First-principles data

DFT (PBEsol) run on PtPdNi3 (space group C2/m, #12), neutral Ni-site vacancy (next to 7 Ni, 2 Pd and 3 Pt), 30-atom cell, μi = μi(pure element) finished: defect formation enthalpy ΔHf = 1.48 eV
DFT (r2SCAN) run on Fe7Ir (space group P4/mmm, #123) finished: average DOS within approximately ±0.4 eV of the Fermi level = 0.659 states/eV per atom, spin polarization near the Fermi level = -43.66 %, highest spin moment of any atom = 2.911 Bohr magnetons
DFT (r2SCAN) run on Ba2Pt3PdZn4 (space group P-4m2) finished: lattice constant a = 4.454 angstrom, c-axis lattice parameter = 10.43 angstrom
hybrid DFT (HSE06) run on In4TeS3 (space group Fmm2, #42) finished: average volume per atom = 28.3 Å3/atom
mBEEF run on Sc4Hf3Zr3Co4 (space group P-1, #2) finished: average DOS within approximately ±0.4 eV of the Fermi level = 1.088 states/eV per atom
DFT (PBEsol) run on Sr3V2O8 (space group R-3m, #166), Ce substituting for vanadium, 1 of 4 replaced (remark: doubtful) finished: net spin magnetic moment per cell = 0.125 Bohr magnetons, highest spin moment of any atom = 0.029 Bohr magnetons
DFT (r2SCAN) run on Mn5Al (space group Cmmm, #65) (remark: doubtful) finished: average DOS within approximately ±0.4 eV of the Fermi level = 0.859 states/eV per atom, spin polarization near the Fermi level = 14.62 %, highest spin moment of any atom = 3.022 Bohr magnetons
PET-MAD-S 1.6 (machine-learned potential) run on CdPbAsSb (space group I212121) finished: compression modulus = 42 GPa
DFT (PBEsol) run on (1 1 0)-oriented Nb2CrRuN2 surface (space group P4mm, #99), 4.3 Å thin film finished: E_vac − EF = 4.04 eV
DFT (LDA) run on A15 V3Au (space group Pm-3n, #223) finished: average DOS within approximately ±0.4 eV of the Fermi level = 1.433 states/eV per atom
r²SCAN+D3(BJ) run on MoReS3Se (space group Cm, #8) finished: average DOS within approximately ±0.2 eV of the Fermi level = 0.466 states/eV per atom
DFT (PBEsol) run on spinel MgV2O4 (space group Fd-3m), Cr substituting for Mg, 1 in 4 (remark: not the ground state) finished: substitution energy = 3.37 eV